DFT results

Formula  Space group  System  Functional  E_vac − E_F [eV]
LaYAuZn(110)  P4mm  film 7.7 angstroms in thickness  DFT-HSE06  3.21
LaAgZn2(100)  Pnma  film 10.5 angstroms in thickness  DFT-HSE06  3.14